Crystal	Symmetry	System	Functional	Remark	Mean electron mass [electron masses]
N3O4Sc3Ti2	I-4m2, No. 119	-	r²SCAN	-	0.82
T2-Al2C2Mg	-	-2.4% biaxial strain in the (11-20) plane, other dimensions held	GLLB-SC	-	0.38
bismuth(V) fluoride	P63/mmc, No. 194	-	rev-vdW-DF2	-	0.69
CaV2O6	C2/m	-	PBEsol+U	doubtful	4.35